First-principles data

| Crystal | Symmetry | Theory | Formation energy from the elements [eV per atom] |
|---|---|---|---|
| Sr$_{2}$Au$_{3}$Ga$_{2}$ | Cmcm | DFT (r2SCAN) | -0.70 |
| RbAuSiH$_{6}$ | P1 | DFT (r2SCAN) | -0.10 |
| ordered Ta$_{0.5}$Nb$_{2.5}$Sn | P$\bar{4}$m2 | DFT (r2SCAN) | -0.20 |
| Sc$_{4}$MgPdZn$_{2}$ | R$\bar{3}$m | DFT (r2SCAN) | -0.43 |
| ZrCoAl | P$\bar{6}$2m | DFT (r2SCAN) | -0.51 |
| Nb3Mn8Fe | P3m1 | DFT (r2SCAN) | 0.03 |
| Sc5GaTe4 | I4/m | DFT (r2SCAN) | -1.20 |
| Ag$_{5}$As | Cmmm | DFT (r2SCAN) | 0.06 |
| RbNa$_{2}$TlI$_{4}$ | P2/m | r2SCAN+rVV10 | -1.32 |
| Bi$_{5}$CoFe$_{4}$O$_{15}$ | P1 | r2SCAN+U | -1.47 |
| RbBrCl | I4/mmm | r2SCAN+rVV10 | -1.53 |
| ordered PaTe$_{0.5}$S$_{0.5}$ | R$\bar{3}$m | DFT (r2SCAN) | -1.25 |
| CrZn7 | Fm-3m | DFT (r2SCAN) | 0.00 |
| Mg$_{2}$TaVO$_{6}$ | P2$_{1}$/m | r2SCAN+U | -2.93 |
| FePtSb$_{6}$ | C2/m | r2SCAN+rVV10 | -0.21 |
| Ag$_{3}$NpBr$_{6}$Cl$_{2}$ | C2/m | r2SCAN+rVV10 | -0.97 |